{"formula": "Ta3NbC4", "sg": "Pm-3m", "xc": "r²SCAN", "shear modulus [GPa]": 226.8, "E [GPa]": 555}
{"formula": "TaRuP", "sg": "Pnma", "xc": "r²SCAN", "shear modulus [GPa]": 126, "E [GPa]": 330}
{"formula": "TlAlAs2O6", "sg": "P21", "xc": "r2SCAN+rVV10", "shear modulus [GPa]": 17, "E [GPa]": 42}
{"formula": "TiBH", "sg": "R-3m", "xc": "r²SCAN", "shear modulus [GPa]": 158, "E [GPa]": 377}
{"formula": "Li2IrSi3", "sg": "P63/mmc", "xc": "r²SCAN", "shear modulus [GPa]": 77, "E [GPa]": 192}
{"formula": "AgAu2I3", "sg": "Cmc21", "xc": "r2SCAN+rVV10", "shear modulus [GPa]": 4, "E [GPa]": 12}
{"formula": "RbLaTiO4", "sg": "P4/nmm", "xc": "r²SCAN", "shear modulus [GPa]": 43, "E [GPa]": 112}
{"formula": "LiAl2B6", "sg": "R-3m", "xc": "GGA-PBE", "shear modulus [GPa]": 123, "E [GPa]": 299}
{"formula": "Cs2UO4", "sg": "I4/mmm", "case": "no spin", "xc": "r2SCAN+rVV10", "shear modulus [GPa]": 26, "E [GPa]": 67}
{"formula": "LaRh3Ga2", "sg": "P6/mmm", "xc": "r²SCAN", "shear modulus [GPa]": 76.4, "E [GPa]": 196}
{"formula": "ScCuGe", "sg": "R3m", "xc": "r²SCAN", "shear modulus [GPa]": 70, "E [GPa]": 172}
{"formula": "PbAs2O6", "sg": "P-31m", "xc": "r²SCAN", "shear modulus [GPa]": 62, "E [GPa]": 160}
{"formula": "Lu3RhPd2Ga3", "sg": "P-62m", "xc": "r²SCAN", "shear modulus [GPa]": 27, "E [GPa]": 75}
{"formula": "Ruddlesden-Popper Sr3Mn2O7", "xc": "GGA-PBE", "shear modulus [GPa]": 82.3, "E [GPa]": 206}
{"formula": "K2Ga3", "sg": "I4/mmm", "xc": "r²SCAN", "shear modulus [GPa]": 20, "E [GPa]": 49}
{"formula": "tin(IV) fluoride", "sg": "I4/mmm", "xc": "r2SCAN+rVV10", "shear modulus [GPa]": 44.7, "E [GPa]": 108}
{"formula": "RbCuO2", "sg": "Cmcm", "xc": "r2SCAN+rVV10", "shear modulus [GPa]": 16, "E [GPa]": 43}
{"formula": "Ni2Ga", "sg": "Pnma", "case": "without spin polarization", "xc": "r²SCAN", "shear modulus [GPa]": 59, "E [GPa]": 160}
{"formula": "GdCo3Ni2", "sg": "P6/mmm", "xc": "r²SCAN", "shear modulus [GPa]": 27, "E [GPa]": 77}
{"formula": "RbKPtC2", "sg": "P-3m1", "xc": "r2SCAN+rVV10", "shear modulus [GPa]": 19, "E [GPa]": 49}
{"formula": "VBeC", "sg": "P4/nmm", "xc": "GGA-PBE", "shear modulus [GPa]": 181, "E [GPa]": 439}
{"formula": "Tl3Hg3ScO3", "sg": "C2/m", "xc": "r2SCAN+rVV10", "shear modulus [GPa]": 11, "E [GPa]": 29}
{"formula": "ThCoIrSi2", "sg": "P4/nmm", "case": "without spin polarization", "xc": "r²SCAN", "shear modulus [GPa]": 69, "E [GPa]": 182}
{"formula": "Ni9Ga", "sg": "Amm2", "xc": "GGA-PBE", "shear modulus [GPa]": 68, "E [GPa]": 182}
{"formula": "ordered ZrSb0.5As0.5", "sg": "R3m", "xc": "r²SCAN", "shear modulus [GPa]": 63, "E [GPa]": 159}
{"formula": "La2EuMg3", "sg": "P-3m1", "xc": "r²SCAN", "shear modulus [GPa]": 18, "E [GPa]": 45}
{"formula": "Hg3O2", "sg": "P21/c", "xc": "r2SCAN+rVV10", "shear modulus [GPa]": 11.9, "E [GPa]": 32.6}
{"formula": "Li7Pb2", "sg": "P-3m1", "xc": "r²SCAN", "shear modulus [GPa]": 20.5, "E [GPa]": 49}
{"formula": "A15 V3Ga", "sg": "Pm-3n", "xc": "GGA-PBE", "shear modulus [GPa]": 20, "E [GPa]": 59}
{"formula": "Sr2GeN2", "sg": "Cmce", "xc": "r2SCAN+rVV10", "shear modulus [GPa]": 40, "E [GPa]": 100}
{"formula": "ScMoRe", "sg": "Imma", "xc": "r²SCAN", "shear modulus [GPa]": 72, "E [GPa]": 194}
{"formula": "dysprosium metaborate", "sg": "C2/c", "xc": "r2SCAN+rVV10", "shear modulus [GPa]": 65, "E [GPa]": 170}